Simulation summary

[HSE] ZnHg5S6 in No. 156, neutral sulfur monovacancy (V(S)) (site 2 of 6), 36-atom cell, from the pure elements (remark: doubtful: it includes the strain energy of another functional's geometry): E_form = 1.54 eV
[r2SCAN+D3(BJ)] Ti4HfSe5Te5 in No. 156, neutral selenium monovacancy (V(Se)) (site 1 of 5), 45-atom cell, from the pure elements: E_form = 3.00 eV
[HSE] Ru2Mo2CN in No. 6, neutral antisite ruthenium on the molybdenum sublattice (Ru(Mo)) (next to 2 C and 1 N), 36-atom cell, from the pure elements (remark: doubtful: it includes the strain energy of another functional's geometry): E_form = 0.89 eV
[HSE] LaPdAuSn2 in P-1, neutral La-on-Pd antisite, 30-atom cell, from the pure elements (remark: doubtful: it includes the strain energy of another functional's geometry): E_form = 3.20 eV
[SCAN+rVV10] Mg4SrBa3 in No. 123, neutral antisite barium on the magnesium sublattice (Ba(Mg)) (14-fold site), 32-atom cell, from the pure elements (remark: doubtful: it includes the strain energy of another functional's geometry): E_form = 0.51 eV
[r²SCAN] Ni6PtCo in No. 187, neutral nickel monovacancy (V(Ni)) (site 2 of 2), 24-atom cell, from the pure elements: E_form = 1.22 eV
[GGA-PBEsol] Ir2MnHf in No. 47, neutral antisite hafnium on the iridium sublattice (Hf(Ir)) (site 2 of 2), 32-atom cell, from the pure elements: E_form = 1.58 eV
[r²SCAN] Sn4AgPt3Ba2 in No. 115, neutral antisite tin on the platinum sublattice (Sn(Pt)) (5-fold site), 30-atom cell, from the pure elements: E_form = 1.31 eV
[GGA-PBEsol] Al6Ga2Ag3 in No. 166, neutral aluminum monovacancy (V(Al)) (next to 9 Al and 3 Ga), 44-atom cell, from the pure elements (remark: doubtful): E_form = 0.58 eV
[DFT-LDA] In8AgCa2 in No. 123, neutral indium monovacancy (V(In)) (site 2 of 3), 33-atom cell, from the pure elements (remark: doubtful: it includes the strain energy of another functional's geometry): E_form = 1.07 eV
[PET-OMAD-S (machine-learned potential)] Sn5Au2Sr5 in No. 12, neutral strontium monovacancy (V(Sr)) (next to 1 Au, 8 Sn and 5 Sr), 36-atom cell, from the pure elements: E_form = 2.03 eV
[DFT-LDA] Sn2Ge3Te5 in Cm, neutral Cu interstitial, 40-atom cell, from the pure elements (remark: doubtful: it includes the strain energy of another functional's geometry): E_form = 0.90 eV
[GGA-PBEsol] Zn3Cd3S4Te2 in No. 156, neutral tellurium monovacancy (V(Te)) (site 2 of 2), 36-atom cell, from the pure elements: E_form = 2.92 eV
[r2SCAN+D3(BJ)] SnTiZrS6 in No. 156, neutral hydrogen interstitial (H(i)), 36-atom cell, from the pure elements: E_form = 1.68 eV
[rev-vdW-DF2] Ca4Cu3Zn in Pmm2, neutral Zn vacancy, 32-atom cell, from the pure elements (remark: doubtful: it includes the strain energy of another functional's geometry): E_form = 0.93 eV
[r²SCAN] Al2CdS3Se in No. 1, neutral aluminum self-interstitial (Al(i)), 35-atom cell, from the pure elements: E_form = 3.14 eV